DFT results

We ran PBEsol on CsScBr2Cl (P4/mmm, tetragonal) (ε_biax = +0.75% in the (110) plane) and found that its a-axis lattice constant is 5.364 Å, its c-axis lattice parameter is 5.089 Å, its D_calc is 4.232 g/cm^3, its average distance from each atom to its closest neighbor is 2.830 Å, its shortest center-to-vertex distance in the Sc coordination polyhedron is 2.545 Å and its longest Sc bond length in the first coordination shell is 2.682 Å.